r2SCAN meta-GGA run on LaAg5S4 [C2/m] finished: elastic stiffness constant C44 = 6.2 GPa, elastic stiffness constant C55 = 22.2 GPa, elastic stiffness constant C66 = 10.2 GPa, elastic stiffness constant C15 = -13.0 GPa, elastic stiffness constant C25 = -5.1 GPa, elastic stiffness constant C35 = -6.0 GPa